Computed values

compound	space group	system	method	remark	result
Sc$_3$PtZn$_3$Si$_2$	P$\bar{6}$2m	(10$\bar{1}$0) face, 16.9-Å-thick slab	DFT (PBEsol)	-	electron work function 3.41 eV
In$_4$Al$_2$NP$_5$	Pm	Si substitutional on Al (site 2 of 2), 1 out of 4	hybrid DFT (HSE06)	-	theoretical width of the largest electronic gap close to E$_F$ 0.305 eV; theoretical highest occupied to lowest unoccupied eigenvalue gap 0.000 eV
CdHgZn$_3$Te$_5$	P1	neutral Zn vacancy (site 1 of 3), 30-atom supercell, referenced to the pure elements	DFT (LDA)	doubtful: it includes the strain energy of another functional's geometry	formation energy 2.15 eV
V$_6$RuCo	Pm$\bar{3}$	Cu substitutional on Co, 1 out of 4	MS-PBEl	-	density of electronic states g(E) within roughly 0.4 eV on either side of the Fermi level 0.880 states/eV per atom